DFT results

r2SCAN+rVV10 predicts that the etch step (*N)3Si(NH2) + HF(g) → (*N)2SiF(NH2) + *NH (HF breaking the Si-N back bond, with a neighbouring group of the surface as the proton's relay) on NH₂/NH-terminated a-Si₃N₄ (4.3 NH₂ nm⁻², 4.3 NH nm⁻²) (Si site, reactant r(Si-N) = 1.73, 1.73, 1.79, 1.79 Å, rupture of the 1.79 Å bond, A_cell = 1.16 nm²) (remark: one patch of a glass that a learned potential made; one site of one small amorphous model; the surface is metastable, as it has a lower form) has a vacuum-aligned HOMO level of the starting slab of -4.52 eV and a lowest unoccupied level of the slab relative to the vacuum level before reaction of -0.78 eV.
r2SCAN+rVV10 gives the etch step (*O)3SiCl + HCl(g) → (*O)2SiCl2 + *OH (HCl breaking the Si-O back bond) on amorphous SiO2 with 4.1 OH per nm² (at the Si that starts bonded to O at 1.61, O at 1.62, O at 1.64 and Cl at 2.04 Å, whose 1.64 Å bond breaks, 1.45 nm² cell) (remark: one patch of a glass that a learned potential made; one site of one small amorphous model; the reference surface relaxed to a lower form; the surface is metastable, as it has a lower form) a vacuum-aligned HOMO level of the starting slab of -7.96 eV, a lowest unoccupied level of the slab relative to the vacuum level before reaction of -1.66 eV and a Δμ⊥ per cell (initial surface → TS, outward positive) of -0.39 e Å.
r2SCAN+rVV10 gives the etch step F2(g) → 2 F (each on 1 Si) (F2 breaking its F-F bond) on Si(100) (clean, p(2×2), buckled dimers) (in-plane cell area of 1.18 nm²) (remark: its k-points omit Γ, so the gap may be too wide) a vacuum-aligned HOMO level of the starting slab of -5.35 eV and a lowest unoccupied level of the slab relative to the vacuum level before reaction of -4.91 eV.
HSE06//r2SCAN+rVV10 predicts that initially clean a-HfO₂ after O → 2 Cl exchange at 0.8 O sites per nm² (cell area 1.20 nm²) (remark: one patch of a glass that a learned potential made) has an E_VBM − E_vac of the slab of -8.26 eV and a LUMO level of the slab relative to vacuum of -2.80 eV.
r2SCAN+rVV10 gives the etch step (*Ge)2(*GeH)Si(OH) + H2O(g) + H2O(g) → (*Ge)2Si(OH)2 + *GeH2 + H2O(g) (H2O breaking the Si-Ge dimer bond, with a second H2O as the proton's relay) on (2×1)-reconstructed Si₀.₅Ge₀.₅(100) surface with each dimer atom terminated by one hydrogen atom (Si site with initial bond lengths Si-O 1.66 Å and Si-Ge 2.39, 2.39, 2.46 Å, breaking the 2.46 Å bond, 1.22 nm² cell) (remark: its k-points omit Γ, so the gap may be too wide; one random arrangement of the alloy) a vacuum-aligned HOMO level of the starting slab of -4.91 eV, a lowest unoccupied level of the slab relative to the vacuum level before reaction of -3.27 eV and an E_HOMO of the reacted slab (E_vac = 0, any gas product removed) of -4.93 eV.
r2SCAN+rVV10 predicts that the initially clean α-Al₂O₃(0001) surface with 2.9 O atoms per nm² each replaced by 2 Cl (cell area 1.37 nm²) has an E_VBM − E_vac of the slab of -8.06 eV and a LUMO level of the slab relative to vacuum of -3.90 eV.
r2SCAN+rVV10 predicts that the (1̄11) surface of monoclinic ZrO₂, bare at first, then loaded with 10.5 HCl per nm² (cell area 1.33 nm²) (remark: a rebuilt layer, which a real surface needn't reach) has an E_VBM − E_vac of the slab of -7.10 eV and a LUMO level of the slab relative to vacuum of -3.52 eV.
r2SCAN+rVV10 predicts that the etch step (*Ge)2(*GeH)GeF + HF(g) + H2O(g) → (*Ge)(*GeH)GeF2 + *GeH + H2O(g) (HF breaking the Ge-Ge back bond, with H2O as the proton's relay) on dimerized Ge(100)-(2×1) with one terminal Ge-H bond per dimer atom (in-plane cell area of 1.28 nm²) (remark: its k-points omit Γ, so the gap may be too wide) has a vacuum-aligned HOMO level of the starting slab of -5.22 eV, a lowest unoccupied level of the slab relative to the vacuum level before reaction of -3.83 eV and an E_HOMO of the reacted slab (E_vac = 0, any gas product removed) of -5.47 eV.
r2SCAN+rVV10 gives the etch step Cl2(g) → Cl (on 1 O) + Cl (on 1 Sn) (Cl2 breaking its Cl-Cl bond) on adsorbate-free rutile SnO₂(110) (in-plane cell area of 1.29 nm²) (remark: sensitive to the slab's thickness) a vacuum-aligned HOMO level of the starting slab of -7.83 eV, a lowest unoccupied level of the slab relative to the vacuum level before reaction of -6.43 eV and a Δμ⊥ per cell (initial surface → TS, outward positive) of 0.02 e Å.
r2SCAN+rVV10 gives hydroxylated wurtzite ZnO(0001) with 5.6 bridging OH per nm², after replacing 5.5 OH per nm² by Br (cell area 1.08 nm²) (remark: the polar slab has an unscreened field) an E_VBM − E_vac of the slab of -7.24 eV and a LUMO level of the slab relative to vacuum of -5.48 eV.